Calculated properties

harmonic transition-state theory on RPBE//rev-vdW-DF2 gives the elementary step CH3OH* → CH2OH* + H* on Cl-covered Rh(111) with 7.0 preadsorbed Cl atoms per nm² (1.01 nm² of surface per periodic cell) (remark: the reactant is unbound in this method, so this means little) a log10 k_f(200 °C) in s⁻¹ of 1.6, a log10 k_f(300 °C) in s⁻¹ of 3.6 and a log10 k_f(400 °C) in s⁻¹ of 4.9.

r²SCAN+rVV10//rev-vdW-DF2 gives the reaction cyclo[C(CCH2)CHCHCHCH]* → cyclo[C(CCH2)CCHCHCH]* + H* on Ru/Si-terminated CsCl-type RuSi(110) (remark: the same calculation in rev-vdW-DF2 missed its lab check; the barrier may be too low, as DFT didn't follow the whole path) an energy barrier for the surface reaction from the adsorbed initial state of 1.05 eV and an energy of the activated complex relative to the reactant in the gas phase of -1.84 eV.

detailed balance with unit sticking on optB88-vdW//rev-vdW-DF2 predicts that HCl on the mixed aluminum/rhodium-terminated RhAl (110) surface (remark: the same calculation in rev-vdW-DF2 missed its lab check on binding energies; some starts fell apart, so it may be short-lived) has a log10 k_des (s⁻¹) at 200 °C of 10.9, a log10 k_des (s⁻¹) at 300 °C of 11.4 and a log10 k_des (s⁻¹) at 400 °C of 11.6.

LAK on r²SCAN geometries predicts that an O atom (bonded to 1 In, 2 Ga and 1 Zn; 3.17 Å from the defect) at interstitial H (charge -1; as a hydroxyl; nearest metals Zn at 2.3 Å, Ga at 2.4 Å, Zn at 2.9 Å, In at 2.9 Å and Ga at 3.0 Å) in amorphous In-Ga-Zn-O (In:Ga:Zn = 1:2:1) (remark: such values missed their lab check; a learned potential made the glass; metals trap two of the electrons, and in HSE06 such forms are almost never as stable as charge +1; includes a lasting rearrangement of the glass) has a nuclear quadrupole coupling constant C_Q of ¹⁷O of -3.08 MHz.

HSE06 on r²SCAN geometries predicts that a Zn atom (bonded to 4 O; 3.94 Å from the defect) at an O vacancy (charge +2; the missing O was bonded to 2 Ga and 2 Zn; nearest metals Zn at 1.8 Å, Zn at 2.5 Å, Ga at 2.5 Å, Ga at 2.6 Å and Zn at 3.5 Å) in low-density a-InGaZnO4 (ρ = 5.24 g/cm³) (remark: such values missed their lab check; a learned potential made the glass; includes a lasting rearrangement of the glass; the sign means little, as η is near 1) has a ⁶⁷Zn C_Q of 20.1 MHz.

ωB97M-V/SMD//B3LYP-D4 gives the aqueous cleavage of the In-O bond of In(OH)2(H2O)-OZn(OH)(H2O)2 (a cluster model of an oxide of In, Ga, Zn or Sn, such as IGZO or ITO) by oxalic acid (extra explicit waters: 3, etchant: 1 M, path: new group binds to the metal first) (remark: this method missed its lab check; includes the metal's uptake of water; the metal may hold too few waters; forms with a further bridge, which can be much lower, were left out) a G_rel of the reactant complex (RC) at 25 °C, with the infinitely separated reactants set to zero of -73.7 kJ mol⁻¹, a ΔG‡(TS1) vs. separated reactants (In–O formation, 25 °C) of -58.2 kJ mol⁻¹, a Gibbs energy change at 25 °C from the separated reactants to the first intermediate (bond uncleaved, metal bearing a new group other than water) of -88.0 kJ mol⁻¹, a G_rel(TS2) at 25 °C (In–O bond making, isolated reactants = 0) of -54.8 kJ mol⁻¹, a ΔG of the second intermediate vs. separated reactants (bond intact, new ligand other than H2O on the metal, 25 °C) of -101.4 kJ mol⁻¹ and a Gibbs free energy change from the isolated reactants to transition state 3 (indium–oxygen bond scission) at 25 °C of -57.8 kJ mol⁻¹.

r²SCAN+rVV10 predicts that the reaction Al* + en(g) → Al(en)* (en = ethylenediamine) at a top Al atom (originally bonded to 3 O and 3 F) on fluorinated α-Al2O3(0001), with 15.3 F per nm² (1.37 nm² cell) (remark: not checked against measurements) has a ΔE_rxn for the ligand-uptake step of -0.61 eV.

r²SCAN+rVV10 predicts that polar orthorhombic (Pca21) HfO2 with Si on 3.12% of the cation sites and Sn on 3.12% of the cation sites (stress-free, one quasi-random Hf30SiSnO64 cell) has an effective coordination of O atoms of 3.3 and an average bond distance of O to its bonded neighbors of 2.105 angstrom.

r2SCAN meta-GGA predicts that the pair of off-center substitutional C atoms on Ni sites in nickel monoaluminide in Pm-3m, #221 (CsCl type structure, 108-site supercell, 3.43 Å apart, on lattice sites 2.86 Å apart, sharing no host neighbours, each C beside 1 Ni and 4 Al) (remark: not checked against measurements; the lone C has another site of nearly the same energy; may include binding to the vacancy beside C) has a binding energy of the complex (positive if association is favoured) of 0.412 eV.

r²SCAN ΔSCF on r²SCAN+rVV10 geometries predicts that a Ta atom (bonded to 5 N) of intact adsorbed Ta(NMe2)5 on bare CoSi2(111), ending in a Si-Co-Si trilayer (coverage 0.91 per nm²) (remark: not checked against measurements; at best metastable, as a reacted form is lower; less sure for a transition metal in a compound) has a core-level Ta 4f7/2 binding-energy shift (relative to Ta bonded to 5 N in gaseous Ta(NMe2)5, after adding the adsorbate-free surface's work function) of 0.81 eV, an initial-state part of the Ta 4f7/2 shift (relative to Ta bonded to 5 N in gaseous Ta(NMe2)5, after adding the adsorbate-free surface's work function) of 2.58 eV and a final-state (screening) part of the Ta 4f7/2 shift (relative to Ta bonded to 5 N in gaseous Ta(NMe2)5, after adding the adsorbate-free surface's work function) of -1.77 eV.

rev-vdW-DF2//r²SCAN+rVV10 predicts that the reaction Ru(EtCp)* + H2 → RuH* + EtCpH on hydroxylated monoclinic ZrO2(-111), with 4.5 bridging OH per nm², carrying the product of O-H* + Ru(EtCp)2 → O-Ru(EtCp)* + EtCpH (cell footprint 1.33 nm²) (remark: not checked against measurements; the precursor's own reaction is doubtful) has a reaction energy from the separated reactants to the adsorbed products of -0.18 eV, an energy of the separated products relative to the separated reactants of 2.56 eV and a gaseous product desorption energy of 2.74 eV.

r2SCAN meta-GGA predicts that F trapped at a vacancy of Al in IrAl in Pm-3m (F next to 8 Ir and 6 Al, including the vacancy's formation, F taken from F2 gas, removed Al referred to the pure element) (remark: not checked against measurements; the real crystal is probably full of vacancies, unlike this ideal one) has a solution energy without ZPE correction of 1.47 eV and a ZPE-corrected solution energy of 1.48 eV.

r²SCAN+rVV10 gives ilmenite-type AgNbO3 (stress-free, space group R-3) (remark: not checked against measurements; the ilmenite-type cell's phonons weren't tested) a smallest unit cell dimension of 5.349 angstrom, a second-longest unit-cell edge of 5.349 angstrom, a length of the longest unit-cell vector of 16.084 angstrom, a V/f.u. of 66.43 Å³ and a largest deviation of an atom from its ideal position of 0.09 angstrom.

transition-state theory on r²SCAN+rVV10 predicts that the reaction SiMe3(NMe2) → C5H14NSi* + H* (by C-H scission; SiMe3(NMe2) = (dimethylamino)trimethylsilane) on bare WC(0001), ending in W (0.88 nm² slab cell, gas phase at 10 Pa) (remark: this method missed its lab check on sticking probabilities; a lower, reacted state exists) has an activation energy for reaction out of the adsorbed state from the Arrhenius equation at 250 °C of 0.21 eV, a log10 A (s⁻¹), reaction from the adsorbed state, 250 °C of 11.9, a log10[k(250 °C)/s⁻¹] for the adsorbed precursor state reacting of 9.9, a log10 of the backward rate constant (s⁻¹) at 250 °C of -6.6 and a log10 of the reactive sticking coefficient at 250 °C of 0.0.

HSE06 hybrid DFT gives As on Ce's site in ceria (CeO2) in Fm-3m (with the pure elements as reservoirs) (remark: a hybrid suits this metal reservoir poorly; not checked against measurements) a formation energy (E_F = E_g/2) of 7.77 eV, a favoured charge state with the Fermi energy at the middle of the band gap of 1 e, an E_form at the VBM (q = +1) of 5.96 eV and an E_form at the VBM (q = 0) of 8.92 eV.

r²SCAN + spin-orbit coupling + Boltzmann transport with a constant relaxation time predicts that jacutingaite (HgPt2Se3) (geometry optimized at the r²SCAN level) (remark: the same calculation in r2SCAN missed its lab check on Hall coefficients for a constant mean free path) has a 295 K ordinary Hall coeff. (low field, B along a, − for electrons, + for holes) of -104 ×10⁻¹⁰ m³/C, a weak-field ordinary Hall constant at 295 K for a c-axis field (positive if hole-like) of -99.9 ×10⁻¹⁰ m³/C and a direction-averaged ordinary low-field Hall coefficient R_H at 295 K (negative for electrons) of -103 ×10⁻¹⁰ m³/C.

ωB97M-V//ωB97X-D3(BJ) gives gaseous CuCp(thf) (name: (cyclopentadienyl)(tetrahydrofuran)copper) (remark: the ion is at best metastable) a Cu(4s) character of the attached electron's orbital after anion fragmentation of 82 %, a C(2p) character of the attached electron's orbital after anion fragmentation of 6 %, a contribution from outside the free atoms' occupied shells to the added electron's orbital in the fragmented anion of 8 % and an RMS radius of the excess-electron orbital in the fragmented anion of 2.2 angstrom.

PBEsol ΔSCF on r²SCAN+rVV10 geometries gives an F atom (bonded to 3 W of the surface) of reacted HF (split into F (on W) and H (on W)) on pristine tungsten (110) substrate (surface concentration Γ = 0.88 nm⁻²) (remark: not checked against measurements; other products may be lower) a BE(F 1s) + Φ(adsorbate-free surface) − BE(F 1s, F bonded to H in HF gas) of -4.47 eV.

r²SCAN on HSE06 geometries predicts that manganese on the silicon site in 4H-silicon carbide (4H polytype, charge +1, spin 1, on the hexagonal site of Si, about C3v symmetry, nucleus: Mn with 4 C at 1.91 to 1.92 Å, part of the defect and with the most spin) (remark: may be spin-contaminated) has a net spin within the atom's Voronoi cell of 2.329 electrons.

r²SCAN+rVV10 predicts that one NH3 molecule in amorphous silicon oxycarbide with 9% C and no H (modelled as Si42C10O64) (at one cell's lowest site, centred 2.31 Å from the nearest atom of the undisturbed glass, closest contact N to Si 2.00 Å, at rest) (remark: the glass is a bond-switching model; for the intact gas, which may also react with the glass) has a rigid-host harmonic ω_max of the guest of 3530 cm-1, a rigid-host harmonic frequency ω of guest mode 2 (in descending order of frequency) of 3490 cm-1, a 3rd highest harmonic frequency of the guest (host atoms fixed) of 3390 cm-1, a 4th largest harmonic wavenumber of the guest species with the host immobilized of 1640 cm-1, a 5th largest harmonic wavenumber of the guest species with the host immobilized of 1610 cm-1 and a 6th largest harmonic wavenumber of the guest species with the host immobilized of 1340 cm-1.

r²SCAN+rVV10 predicts that a C atom (bonded to O and Mo; one of 5 alike) of intact adsorbed Mo(CO)6 on bare monoclinic-phase HfO2 (-111) substrate (surface concentration Γ = 0.76 nm⁻²) has a bonded C–O distance of 1.14 angstrom, a bonded C–Mo distance of 2.09 angstrom and a Δz above the uppermost heavy atom of the adsorbate-free surface of 4.1 angstrom.

r²SCAN+rVV10 gives a C atom (in C6H20HfN3O3Zr; bonded to 3 H and N; one of 6 alike) of the adsorbed product of the step Hf-O-H* + Zr(NMe2)4 → Hf-O-Zr(NMe2)3* + HNMe2 (earlier: HfCl4 binds at O-H and loses Cl as HCl, then H2O replaces the grafted group's Cl with OH, releasing HCl (three times)) on α-cristobalite SiO2(101) with 4.9 Q³ silanols/nm² (surface concentration Γ = 0.61 nm⁻²) (remark: the product may have lower forms) a distance from C to its nearest bonded H neighbour of 1.09 angstrom, a distance from C to its farthest bonded H neighbor of 1.10 angstrom, a bonded C–N distance of 1.46 angstrom and a Δz above the uppermost heavy atom of the adsorbate-free surface of 2.5 angstrom.

ωB97X-D3(BJ) gives gaseous Rh(CO)(N2) (name: carbonyl(dinitrogen)rhodium) a Hirshfeld charge of the rhodium atom of 0.04 e, a charge on the carbonyl ligand from Hirshfeld population analysis of -0.09 e, a Hirshfeld charge on the dinitrogen ligand of 0.05 e, a Hirshfeld spin population on the Rh atom of 1.03, a Hirshfeld spin density on the CO ligand of -0.02 and a Hirshfeld spin population on the dinitrogen ligand of 0.00.

ωB97X-D3(BJ) predicts that gaseous GeMeCl3⁻ (doublet, anion of: trichloro(methyl)germane) has a widest Cl–Ge–Cl angle of 151 °.